Simulation summary

Formula, Space group, Theory, Remark, Mixing energy relative to PbTiO3 and GeTiO3 in the P4mm structure [meV/atom]
PbGeTi2O6, I4mm, PBEsol+U, doubtful: it includes the strain energy of another functional's geometry, -16.58